Computed values

* orthorhombic Cs2P3 (Fmmm): r2SCAN+rVV10 heat of formation -0.62 eV/atom
* tetragonal CrRh6Zn (P4/mmm): DFT-r2SCAN heat of formation -0.15 eV/atom
* tetragonal InGa2Te4 (P-42m): r2SCAN+rVV10 heat of formation -0.30 eV/atom
* cubic YbPo (Fm-3m): r2SCAN+rVV10 heat of formation -1.51 eV/atom
* cubic LaMgAgIn (F-43m): DFT-r2SCAN heat of formation -0.41 eV/atom
* triclinic C30H26MnN4O4S2 (P-1): r2SCAN+rVV10 heat of formation -0.13 eV/atom
* tetragonal Nb2FePdSn2 (I-42d): DFT-r2SCAN heat of formation -0.22 eV/atom
* monoclinic IrPt3Sn4 (P2/m): DFT-r2SCAN heat of formation -0.53 eV/atom